Calculated properties

According to r2SCAN+rVV10, SbNS2F6 in C2/m has an electric field gradient Vzz at Sb of -1.03 ×10²¹ V/m², an electric field gradient asymmetry η at the antimony nucleus of 0.53, a Sb NQCC (absolute value) of 13.5 MHz, a highest Sb NQR frequency of 3.87 MHz, an electric field gradient Vzz at N of -0.61 ×10²¹ V/m² and an electric field gradient asymmetry η at the nitrogen nucleus of 0.14.